crystal & case & functional & remark & result \\
\hline
α-cristobalite SiO2(101) with 4.9 single silanols per nm² & band of the bend of OH bonded to Hf and Si (one mode per cell) at the reacting site after the step O-HfBr3* + H2S → O-HfBr2(SH)* + HBr (earlier: HfBr4 binds at O-H and loses Br as HBr), 1.6 nm² cell & rev-vdW-DF2 & such values missed their lab check in r2SCAN+rVV10; the product may have lower forms & harmonic wavenumber 1078 cm-1 \\
clean GaN(10-10) surface & ordered monolayer of the carboxylic acid C8H8O2 (R-COOH → RCOO* + H*, R = benzyl, H* on a surface anion) & rev-vdW-DF2 & not checked against measurements; a small difference, which magnifies errors & reaction energy per added molecule (on going from 2.43 to 3.04 per nm², negative if favourable) -3.7 eV; reaction energy per added molecule (on going from 3.04 to 4.06 per nm², negative if favourable) -2.4 eV \\